First-principles data

Q: What does PBEsol+DMFT give for the (1 1 1) surface of beta-Co (d_slab = 14.0 Å)?
A: The computed band gap is 0.00 eV.
Experimentally, bulk Co (A1, Fm-3m) has a band gap of 0 eV (metallic, no gap).